First-principles data

At the PBEsol level, AuInSe$_2$ (P3m1) shows an average volume per atom of 28 Å3/atom. According to LDA, Al3P3N8 (P-6) (at 15 GPa) has an average volume per atom of 10 Å3/atom. At the TPSS level, Ge$_5$Si$_3$ (P3m1) (at 2 GPa) shows an average volume per atom of 22 Å3/atom. At the PBEsol level, Au4PbP10 (R3m) shows an average volume per atom of 20 Å3/atom.